formula & space group & system & theory & remark & result \\
\hline
YPtCd & - & thin (110)-oriented layer, about 8 Å thick, with Mg for the outermost Cd & DFT (PBEsol) & - & mean nearest-neighbour distance 2.848 angstrom; separation of the outermost nuclei along the surface normal 5.244 angstrom; nearest-neighbor distance between a substituted site and the rest of the film 2.906 angstrom \\
BaSrZrTiO$_{6}$ & Pmm2, no. 25 & - & SevenNet-0 (machine-learned potential) & - & formation energy per atom -3.20 eV/atom \\
In5AlP6 & P-4m2 & neutral In vacancy (site 3 of 3), 24-atom cell & PBE+rVV10L & doubtful: the moment doesn't fit the electron count, so bands are partly filled on this k-mesh & calculated largest energy gap near the Fermi level 0.570 eV; calculated energy gap between occupied and unoccupied states 0.000 eV \\
(10$\bar{1}$0) PbSnS$_{2}$ surface & R$\bar{3}$m, no. 166 & 4.8 Å film & HSE06@PBE & - & VBM depth below vacuum 5.20 eV \\
Ni3Cd2Sn2 & C2/m & - & DFT (PBE) & - & closest atom–atom distance 2.585 angstrom \\
tetragonal LaOCl & P4/nmm & (100) surface, 8.3 Å film & DFT (PBE) & - & E$_{vac}$ − E$_{CBM}$ 1.65 eV \\
Sc3InN4 & Cmmm & neutral Sc vacancy (site 2 of 2), 32-atom cell & DFT (PBEsol) & doubtful: the moment doesn't fit the electron count, so bands are partly filled on this k-mesh & calculated largest energy gap near the Fermi level 0.618 eV; calculated energy gap between occupied and unoccupied states 0.000 eV \\
(0 1 0) HfZrPdPtSi2 surface & Pmc21 & 15.1 Å slab & MACE-MPA-0 (machine-learned potential) & - & γ$_{surf}$ 1.96 J/m^2 \\
(001) tetragonal WSi$_{2}$ surface & - & 11.7 Å film & r2SCAN+SOC & doubtful: it includes the strain energy of another functional's geometry & γ$_{surf}$ 2.68 J/m^2 \\
hcp Ni & P63/mmc & (10-10) surface, 6.4 Å film & DFT (PBEsol) & - & mean nearest-neighbour distance 2.387 angstrom; height difference between the highest and lowest nuclei in the film 4.691 angstrom; closest atom–atom distance 2.375 angstrom \\
ζ-Nb$_{4}$C$_{3}$ & - & - & MEAM (force field) & - & mean atomic volume 12.9 Å3/atom \\
(10$\bar{1}$0) hcp Zn surface & P6$_{3}$/mmc, no. 194 & 13.6 Å film & DFT (PBEsol) & - & mean nearest-neighbour distance 2.586 angstrom; height difference between the highest and lowest nuclei in the film 11.54 angstrom; closest atom–atom distance 2.586 angstrom \\
Si$_{2}$GeO$_{6}$ & C222, no. 21 & - & DFT (r2SCAN) & - & mean atomic volume 14.5 Å3/atom \\
(10$\bar{1}$0) Ni$_{2}$P surface & P$\bar{6}$2m, no. 189 & 10.1 Å film & DFT (r2SCAN) & - & work function φ 5.02 eV \\
(110) Fe$_{3}$C$_{2}$ surface & I4/mmm, no. 139 & 8.0 Å film & SevenNet-l3i5 (machine-learned potential) & - & γ$_{surf}$ 0.79 J/m^2 \\
HfZrO$_{4}$ & P2$_{1}$/m, no. 11 & N replacing O (site 4 of 4), 12.5% N & DFT (PBEsol) & - & cell parameter a 6.401 angstrom; unit cell dimension b 3.434 angstrom; lattice constant c 6.322 angstrom; average nearest-neighbor distance at the 2-coordinate dopant site 2.144 angstrom; per-atom volume change ΔV/V$_{0}$ 2.199 % \\
rock-salt ZrN & Fm-3m & (001) surface, 6.8 Å film & WC & doubtful: it includes the strain energy of another functional's geometry & γ$_{surf}$ 1.60 J/m^2 \\
Au$_{2}$CdHfSn$_{2}$ & R3m, no. 160 & - & DFT (PBE) & - & formation energy per atom -0.26 eV/atom \\
MoSi2-type OsAl$_{2}$ & - & neutral interstitial O atom, under -1.6% of biaxial strain in the (001) plane, 27-atom cell, Os-rich & DFT (PBEsol) & doubtful: it includes the strain energy of another functional's geometry & defect formation enthalpy ΔH$_{f}$ -1.40 eV \\
Zr$_{3}$Ru$_{3}$VSi$_{2}$ & P$\bar{6}$2m, no. 189 & - & DFT (r2SCAN) & doubtful: it includes the strain energy of another functional's geometry & formation energy per atom -0.77 eV/atom \\
GaB2As3 & P3m1 & neutral Li interstitial, 24-atom cell, from the pure elements & PET-OMat-S (machine-learned potential) & - & defect formation enthalpy ΔH$_{f}$ 0.70 eV \\
W$_{3}$Mo$_{2}$ & I4/mmm, no. 139 & Cr replacing Mo, 1 in 10 & DFT (r2SCAN) & - & substitution energy E$_{sub}$ 0.61 eV \\
(100) Nb$_{2}$AsP surface & Imm2, no. 44 & 8.4 Å film & DFT (PBE) & - & density of states within about 0.2 eV of the Fermi energy 0.695 states/eV per atom \\
(11$\bar{2}$0) NiAl$_{2}$ surface & P$\bar{3}$m1, no. 164 & 5.6 Å film & DFT (PBE) & - & work function φ 4.36 eV \\
SnGeSi$_{2}$O$_{8}$ & Imm2, no. 44 & - & DFT (PBEsol) & - & calculated band-gap energy 2.57 eV \\
MgCd2Te3 & Imm2 & (010) surface, 13.7 Å film & PBE+D3 & doubtful: it includes the strain energy of another functional's geometry & γ$_{surf}$ 0.35 J/m^2 \\
Mg$_{2}$Br$_{3}$Cl & Cm, no. 8 & - & PW91 & - & calculated band-gap energy 4.61 eV \\
Na$_{4}$TaNb$_{3}$O$_{12}$ & Im$\bar{3}$m, no. 229 & - & DFT (LDA) & doubtful & harmonic average of the effective mass of holes over crystal directions 1.569 m_e \\
(11$\bar{2}$0) ZnSnCTe surface & R3m, no. 160 & 5.7 Å film & revPBE & - & density of states within about 0.2 eV of the Fermi energy 0.363 states/eV per atom \\
Tl & Im-3m & - & DFT (PBEsol) & - & mean magnitude of the group velocity on the Fermi surface 12.16 10⁵ m/s \\
(110) PdNiSi$_{2}$ surface & Pmm2, no. 25 & 6.8 Å film & DFT (LDA) & doubtful: it includes the strain energy of another functional's geometry & γ$_{surf}$ 1.32 J/m^2 \\
(100) IrNiGaBi surface & Pmn2$_{1}$, no. 31 & 3.9 Å film & DFT (PBEsol) & - & work function φ 4.04 eV \\